## indium metal (In), slab cut parallel to the (110) plane, ≈13 Å thick, In → Ag substitution at the outermost In sites
DFT (PBEsol) results
workfunction: 4.26 eV

## orthorhombic platinum nickel germanide (PtNiGe2) [Pmc2_1, orthorhombic], (010) surface plane, 6.0 Å thick
PW91 results
workfunction: 4.56 eV

## orthorhombic ordered W0.5Mo0.5N [Imm2, orthorhombic], (100) surface plane, 4.3 Å thick
DFT (PBE) results
workfunction: 4.24 eV

## orthorhombic intermetallic Ti3Cu2Al [Pmmn, orthorhombic], (010) surface plane, 4.2 Å thick
r2SCAN meta-GGA results
workfunction: 3.83 eV

## NaCl-type yttrium monobismuthide, (110) surface plane, 13.2 Å thick
vdW-DF-cx results
workfunction: 3.62 eV

## β-antimony(III,V) oxide [C2/c, monoclinic], (100) surface plane, 8.7 Å thick
DFT (PBEsol) results
workfunction: 6.94 eV

## hexagonal Laves phase Be2Fe, (10-10) surface plane, 10.8 Å thick
DFT (PBEsol) results
workfunction: 4.86 eV

## LaMnAs, (100) film, about 8 Å thick (on the ordered crystal's own axes)
DFT (PBE) results
workfunction: 2.62 eV

## NaCl-type hafnium monocarbide, (001) surface plane, 7.0 Å thick
DFT (PBE) results
workfunction: 3.87 eV
expt.: HfC (Fm-3m): work function 4 eV

## B1 indium(III) nitride, (001) surface plane, 4.7 Å thick
DFT-LDA results
remark: doubtful
workfunction: 4.56 eV

## intermetallic PdAu, slab cut parallel to the (11-20) plane, thickness ≈ 7 Å, indexed as {110} in the underlying cubic cell, Ag substituted for the outermost Pd
DFT (PBEsol) results
workfunction: 4.90 eV

## monoclinic ordered AlAs0.5Sb0.5 [Cm, monoclinic], (010) surface plane, 10.6 Å thick
DFT (PBEsol) results
workfunction: 4.35 eV

## tin hydride (Sn3H), 2D sheet, F substitution at the outermost H sites
DFT (PBE) results
workfunction: 6.94 eV

## hexagonal intermetallic ScSn3 [P6_3/mmc, hexagonal], (0001) surface plane, 5.6 Å thick
vdW-DF-cx results
workfunction: 4.12 eV

## NiCuAl2 [P4/mmm], (110) surface, 4.1 Å film
DFT (PBE) results
workfunction: 4.74 eV

## FeB-type hafnium monosilicide, (100) surface plane, 10.3 Å thick
r2SCAN meta-GGA results
workfunction: 2.69 eV